wurtzite aluminium nitride, complex formed by a Ca atom occupying an Al lattice site and a Mg atom occupying an Al lattice site, charge -1, spin 1/2, about Cs symmetry, nucleus: Al with 4 N at 1.87 to 1.90 Å, 4.5 Å from the atom with the most spin, mean of 2 alike | hybrid DFT (HSE06) (remark: rough, as it's sensitive to the k-mesh; the isotropic part lacks core polarization) | smallest-magnitude principal value of the ²⁷Al hyperfine tensor 1.97 MHz | principal ²⁷Al hyperfine coupling of second-largest magnitude 1.99 MHz | aluminum-27 A-tensor principal value with the largest magnitude 6.28 MHz
bixbyite Y<sub>2</sub>O<sub>3</sub>(111) ALD starting surface with 3.1 bridging hydroxyls (OH) per nm², reaction O-H* + O-Y(C5H5)2* → (O)2Y(C5H5)* + CpH (later ligand exchange; following O-H* + YCp3 → O-Y(C5H5)2* + CpH; the grafted Y is bonded to one O and one OH of the surface), 1.94 nm² supercell | ωB97M-V//r²SCAN+rVV10 (remark: not checked against measurements) | E<sub>rxn</sub> to fully separated products 1.63 eV | ΔE<sub>rxn</sub> (separated products, best site found) 1.51 eV | reaction energy ΔE before by-product desorption, products adsorbed 1.78 eV